{"compound": "chlorine incorporated in place of oxygen in an amorphous InGaZnO4 network quenched at 3 kelvin per picosecond", "method": "HISS", "remark": "a learned potential made the glass; not checked against measurements", "O vacancy filling energy standard deviation across sites (½Cl2 as the source, initial charge 0, final charge +1, Fermi energy at the CBM) [eV]": 0.58, "O vacancy filling energy standard deviation across sites (½Cl2 as the source, initial charge +2, final charge +1, Fermi energy at the CBM) [eV]": 0.74}
{"compound": "an O vacancy near the interface of GeO2 on Ge(001)", "system": "1.5 Å into the amorphous GeO2 from interface 1, at a site bonded to 2 Ge", "method": "HSE06", "remark": "one site in one model", "net spin moment, q = 0 [μ_B]": 0.00, "closest Ge–Ge distance across the vacancy at charge 0 [angstrom]": 2.51}
{"compound": "reaction MoOF3(g) + e⁻ → MoF3⁺(g) + O(g) + 2e⁻", "method": "CCSD(T)//ωB97X-D3(BJ)", "remark": "not checked against measurements; some of this molecule's thresholds have a large triples correction", "thermodynamic threshold energy at 0 K [eV]": 15.61}
{"compound": "gas-phase reaction WOF → WF + O", "method": "ωB97M(2)//PBE0-D3(BJ)", "remark": "not checked against measurements", "ΔH_298K of reaction [kJ/mol]": 765.3}
{"compound": "gas-phase reaction Ir(iPr-amd)3 → Ir(iPr-amd)2 + iPr-amd", "system": "iPr-amd: N,N'-diisopropylacetamidinato", "method": "r2SCAN-D4//PBE0-D3(BJ)", "remark": "not checked against measurements", "bond dissociation enthalpy at 298 K [kJ/mol]": 278.8}
{"compound": "BN adsorbed on Si-terminated MnP-type RhSi(011) (axes b < a < c)", "method": "rev-vdW-DF2", "remark": "this method missed its lab check", "E_f [BH3(g)/NH3(g)/H2(g) reference] [eV]": -0.44}
{"compound": "hydroxyl-terminated α-Al2O3(0001) at a bridging OH coverage of 15.3 nm⁻²", "system": "F atom (bonded to 2 Al of the surface) of reacted SnF4 (split into F3HOSn (with OH from the slab, on O) and F (on Al)), 0.73 nm⁻² coverage", "method": "r2SCAN ΔSCF on r2SCAN+rVV10 geometries", "remark": "not checked against measurements; other products may be lower", "ΔBE(F 1s) vs. F bonded to Sn in SnF4(g) [eV]": -3.42, "initial-state contribution to the fluorine 1s chemical shift from fluorine bonded to tin in SnF4 vapour [eV]": -2.56, "final-state relaxation contribution to the F 1s chemical shift from fluorine bonded to tin in the free SnF4 molecule [eV]": -0.86}
{"compound": "gaseous Si(nBu)Cl3⁺", "system": "doublet, cation of: butyltrichlorosilane", "method": "ωB97X-D3(BJ)", "lowest Hirshfeld atomic spin density among the Cl atoms": 0.04, "maximum Hirshfeld spin population ρs(Cl)": 0.08}
{"compound": "otherwise bare Si(001)-2×1", "system": "band of the Si-Cl stretch of Cl bonded to Si (mixed with the motion of the slab's own bonds; one mode per cell) at the reacting site before the step Cl* + H* → HCl(g) (at the two atoms of one dimer (Si-Cl and Si-H)), 2.4 nm² per periodic cell", "method": "rev-vdW-DF2", "harmonic vibrational wavenumber ν̃ [cm⁻¹]": 496}
{"compound": "Si28B6P4O75 glass (a borophosphosilicate with Si, B and P in the atomic proportions 14:3:2)", "system": "one H2O molecule, bottleneck in one cell, ring of 6 Si + 3 B + 1 P + 10 O, center 1.98 Å from the closest atom of the pristine glass, closest contact d(H–O) = 1.77 Å", "method": "rev-vdW-DF2 on r2SCAN+rVV10 geometries", "remark": "not checked against measurements; the glass is a bond-switching model", "gas permeation barrier, taken as the maximum insertion energy along the easiest path through the glass with respect to the free gas [eV]": 0.15, "migration barrier from the lowest-energy site to the highest saddle point on the most favorable path through the glass [eV]": 0.69}
{"compound": "cubic tungsten", "space_group": "Im-3m, no. 229", "system": "I bound to a monovacancy, exposed to I2 gas at 1 bar, equilibrium vacancy population, compound formation suppressed", "method": "r²SCAN", "remark": "not checked against measurements", "base-10 logarithm of the solid solubility of iodine at 100 °C in atoms per matrix atom": -76.4, "base-10 logarithm of the solid solubility of iodine at 400 °C in atoms per matrix atom": -44.5, "base-10 logarithm of the solid solubility of iodine at 800 °C in atoms per matrix atom": -29.7}
{"compound": "baddeleyite-type hafnium oxide", "system": "C_{i} defect, charge -1, spin 1/2, about C1 symmetry, nucleus: O with 1 C at 1.43 Å and 3 Hf at 2.10 to 2.28 Å, 1.43 Å from the atom with the most spin", "method": "HSE06", "remark": "this charge is never the stable one", "isotropic ¹⁷O hyperfine constant A_iso [MHz]": -16.0, "¹⁷O axial hyperfine parameter b with A∥ = a + 2b [MHz]": -24.4, "¹⁷O quadrupolar coupling constant CQ [MHz]": -4.94, "asymmetry parameter η": 0.15, "N↑ − N↓ in the atom's Voronoi cell [electrons]": 0.138, "s-orbital spin population in the atom's PAW sphere [electrons]": 0.003}
{"compound": "initially bare Cu(111), after adsorbing 4.6 S per nm²", "system": "removal of one surface atom as Cu(g), 0.66 nm² cell", "method": "rev-vdW-DF2//r2SCAN+rVV10", "remark": "not checked against measurements; an upper bound", "energy of removal at the most favourable site found, using surface ligands where any are needed [eV]": 4.06}
{"compound": "S-decorated 52.2° Σ75 (3 -4 0)/(2 -11 10) asymmetric GB of CsCl-structured NiAl", "system": "putative ground state, 3.25 solutes/nm²", "method": "r2SCAN + Landauer transport", "remark": "this method missed its lab check on pure metals' clean boundaries; the solute changed the boundary's structure; may not be converged", "RA_doped − RA_clean [fΩ m²]": 0.263, "specific resistance (resistance × area) [fΩ m²]": 0.986, "mean electron reflectance with the (3 -4 0) grain as the incident side [%]": 50.2, "mean electron reflectance with the (2 -11 10) grain as the incident side [%]": 50.6, "areal Landauer conductance [×10¹⁵ S/m²]": 0.5112}
{"compound": "otherwise H-covered (000-1) surface of 4H-SiC", "system": "reaction PH2* → PH* + H* (decomposition of an adsorbed fragment; the group's H moves to a surface C atom that is two bonds from its site) at two neighbouring top atoms (C-PH2 and bare C), in-plane supercell area 0.98 nm²", "method": "r2SCAN+rVV10", "remark": "this method missed its lab check on barriers", "E_act [eV]": 0.51, "ΔE‡_rev [eV]": 1.46}
{"compound": "reaction Ru(acac)3(g) + 3/2 Al(CH3)3(g) → Ru(s) + 3/2 Al(acac)(CH3)2(g) + 15/4 C2H4(g) + 3/2 CO2(g)", "system": "acac: acetylacetonate", "method": "ωB97M-V with measured sublimation enthalpies", "remark": "this method missed its lab check", "ΔH_298K for the reaction [eV]": -2.05}